Al4C2SSe in I-4, +5.4% shear strain between [100] and [001] by PBEsol => lowest optical phonon at the zone centre (negative if imaginary) 156.8 cm⁻¹
lithium indium sulfide in P3m1 by r2SCAN0 => calculated band gap 4.3 eV [observed: LiInS2 (Pna21): band gap = 3.54 eV (single crystal)]